formula	case	method	remark	result
bare Rh(111) surface	band of the antisymmetric Rh-N stretch of N bonded to two C and two Rh (mixed with the skeletal bend at N bonded to two C and two Rh; one mode per cell) at the reacting site before the step NMe2* + H* → HNMe2 (earlier: HNMe2 dissociates at a bond to H), 1.0 nm² supercell	rev-vdW-DF2	such values missed their lab check in r2SCAN+rVV10	band position (harmonic approximation) 428 cm-1
Al(CH₃)₃ adsorbed on the Al-terminated (110) face of Al₃Ta after preadsorption of 3.6 N(CH₃)₂ species per nm²	1.4 nm² surface supercell	rev-vdW-DF2	this method missed its lab check on clean surfaces; it may split as it lands	energy of adsorption (negative = exothermic) -0.52 eV
rutile (titanium(IV) oxide)	Re dopant on a Ti site (Re_Ti), charge 0, spin 3/2, about D2h symmetry, nucleus: O with 2 Ti at 1.95 Å and 1 Re at 2.00 Å, 2.0 Å from the atom with the most spin, mean of 4 alike	PBEsol on HSE06 geometries	the sign means little, as η is near 1	electric quadrupole interaction constant eQV_zz/h of O-17 1.95 MHz
amorphous indium gallium zinc oxide with an atomic ratio of In:Ga:Zn = 1:3:6	H atom (neighbours Zn at 1.64 Å (which has 3 O), Zn at 1.69 Å (3 O); nearest O at 2.87 and 2.89 Å) at an O vacancy holding one H (charge +1; as H on metal; the missing O was bonded to 4 Zn; nearest metals Zn at 1.8 Å, Zn at 2.1 Å, Zn at 2.7 Å, Zn at 2.8 Å and Ga at 3.5 Å)	LAK on r2SCAN geometries	such values missed their lab check, which had only other elements; a learned potential made the glass	²H quadrupole coupling constant C_Q 0.067 MHz; quadrupole asymmetry parameter η 0.42